r2SCAN+U predicts that V2O5 (C2/m, #12) has an E_form of -2.29 eV/atom. Measurements on V2O5 (orthorhombic, Pmmn) find a formation enthalpy of -1551 kJ/mol (298 K).
r2SCANh gives Ba7CuNb16O48 (P1, #1) an E_form of -3.03 eV/atom.
r2SCAN predicts that GaAl2N3 (Imm2) has an E_form of -1.29 eV/atom.
r2SCAN+rVV10 predicts that KZn4Ga (P-6m2) has an E_form of 0.02 eV/atom.
r2SCAN gives Ba3Si6O9N4 (P3, #143) an E_form of -2.64 eV/atom.
r2SCAN predicts that Pt4Sn (I4/m) has an E_form of -0.23 eV/atom.
r2SCAN gives Sc2Hf5NbN8 (P-3m1, #164) an E_form of -1.93 eV/atom.
r2SCAN predicts that MgCd2O3 (Cmc21, #36) has an E_form of -1.75 eV/atom.